The O atom (of those within 4 Å) whose 1s level changes most at an O vacancy holding one H (charge +1) in amorphous oxide of In and Zn in the atomic ratio 1:5 was studied in r2SCAN meta-GGA (remark: such values missed their lab check; a learned potential made the glass; some sites include a lasting rearrangement of the glass), where its average absolute quadrupolar coupling constant C_Q of O-17, 5 sites bonded to 4 Zn equals 2.39 MHz. Within HSE06 on r²SCAN geometries, a hydroxyl's O at an O vacancy holding two H (charge +2) in amorphous Ga-Zn oxide (Ga:Zn = 2:1) (remark: such values missed their lab check; a learned potential made the glass; some sites include a lasting rearrangement of the glass) is found to have an average absolute ¹⁷O quadrupole coupling constant C_Q for 8 sites of 6.14 MHz, a ¹⁷O NMR quadrupolar coupling magnitude abs(C_Q), lowest of 8 sites of 4.66 MHz, a max abs(C_Q) of ¹⁷O over 8 sites of 7.94 MHz and a 1σ spread in the magnitude of C_Q(¹⁷O) across 8 sites of 1.09 MHz. A hydroxyl's O at interstitial H (charge -1; with two electrons trapped on metals) in glassy InGaZnO4 was studied in HSE06 on r²SCAN geometries (remark: such values missed their lab check; a learned potential made the glass; some sites may ionize in a larger cell; some sites aren't minima in HSE06; most sites include a lasting rearrangement of the glass; most sites are probably less stable than at charge +1), where its average absolute ¹⁷O quadrupole coupling constant C_Q for 64 sites equals 5.78 MHz, its ¹⁷O NMR quadrupolar coupling magnitude abs(C_Q), lowest of 64 sites equals 4.00 MHz, its max abs(C_Q) of ¹⁷O over 64 sites equals 7.53 MHz, its 1σ spread in the magnitude of C_Q(¹⁷O) across 64 sites equals 0.86 MHz and its average absolute quadrupolar coupling constant C_Q of O-17, 5 sites bonded to 2 Ga equals 6.41 MHz. Within r2SCAN meta-GGA, the O atom (of those within 4 Å) whose 1s level changes most at an O vacancy (charge +2) in amorphous In-Ga-Zn oxide (In:Ga:Zn = 1:3:6) (remark: such values missed their lab check; a learned potential made the glass; some sites aren't minima in HSE06; most sites include a lasting rearrangement of the glass) is found to have a 3-site mean of the magnitude of C_Q = eQV_zz/h for O-17 bound to 1 Ga and 2 Zn of 4.35 MHz, a 6-site mean of the magnitude of C_Q = eQV_zz/h for O-17 bound to 1 Ga and 3 Zn of 2.52 MHz, a ¹⁷O quadrupole coupling constant magnitude C_Q averaged over the 4 sites where the ¹⁷O bonds to 1 In, 1 Ga and 1 Zn of 4.68 MHz, a ¹⁷O quadrupole coupling constant magnitude C_Q averaged over the 7 sites where the ¹⁷O bonds to 1 In, 1 Ga and 2 Zn of 2.61 MHz, a 3-site mean of the magnitude of C_Q = eQV_zz/h for O-17 bound to 1 In and 3 Zn of 2.15 MHz and an average absolute quadrupolar coupling constant C_Q of O-17, 3 sites bonded to 4 Zn of 2.50 MHz. Within HSE06 on r²SCAN geometries, a hydroxyl's O at interstitial H (charge -1; with two electrons trapped on metals) in amorphous oxide of In and Ga in the atomic ratio 2:1 (remark: such values missed their lab check; a learned potential made the glass; most sites may ionize in a larger cell; some sites aren't minima in HSE06; some sites include a lasting rearrangement of the glass; most sites are probably less stable than at charge +1) is found to have an average absolute quadrupolar coupling constant C_Q of O-17, 14 sites bonded to 3 In of 4.85 MHz and a 4-site mean of the magnitude of C_Q = eQV_zz/h for O-17 bound to 1 In and 1 Ga of 5.84 MHz. Within HSE06 on r²SCAN geometries, the O atom (of those within 4 Å) whose 1s level changes most at interstitial H (charge -1) in amorphous oxide of In and Zn in the atomic ratio 1:2 (remark: such values missed their lab check; a learned potential made the glass; some sites may ionize in a larger cell; some sites aren't minima in HSE06; some sites include a lasting rearrangement of the glass; most sites probably have a lower form) is found to have an average absolute ¹⁷O quadrupole coupling constant C_Q for 28 sites of 3.17 MHz, a ¹⁷O NMR quadrupolar coupling magnitude abs(C_Q), lowest of 28 sites of 1.12 MHz, a max abs(C_Q) of ¹⁷O over 28 sites of 6.35 MHz, a 1σ spread in the magnitude of C_Q(¹⁷O) across 28 sites of 1.41 MHz, a 10-site mean of the magnitude of C_Q = eQV_zz/h for O-17 bound to 2 In and 2 Zn of 3.01 MHz and an average absolute quadrupolar coupling constant C_Q of O-17, 3 sites bonded to 3 In of 5.81 MHz. A hydroxyl's O at interstitial H (charge +1) in amorphous oxide of Ga and Zn in the atomic ratio 5:1 was studied in HSE06 on r²SCAN geometries (remark: such values missed their lab check; a learned potential made the glass; some sites include a lasting rearrangement of the glass), where its 4-site mean of the magnitude of C_Q = eQV_zz/h for O-17 bound to 1 Ga and 1 Zn equals 6.55 MHz. Within r2SCAN meta-GGA, the O atom (of those within 4 Å) whose 1s level changes most at interstitial H (charge -1) in amorphous In-Ga-Zn-O (In:Ga:Zn = 1:1:2) (remark: such values missed their lab check; a learned potential made the glass; some sites include a lasting rearrangement of the glass; most sites probably have a lower form) is found to have an average absolute ¹⁷O quadrupole coupling constant C_Q for 33 sites of 3.50 MHz, a ¹⁷O NMR quadrupolar coupling magnitude abs(C_Q), lowest of 33 sites of 1.11 MHz, a max abs(C_Q) of ¹⁷O over 33 sites of 5.54 MHz, a 1σ spread in the magnitude of C_Q(¹⁷O) across 33 sites of 1.27 MHz, a 4-site mean of the magnitude of C_Q = eQV_zz/h for O-17 bound to 2 In and 1 Ga of 4.25 MHz and a ¹⁷O quadrupole coupling constant magnitude C_Q averaged over the 3 sites where the ¹⁷O bonds to 2 In, 1 Ga and 1 Zn of 2.34 MHz.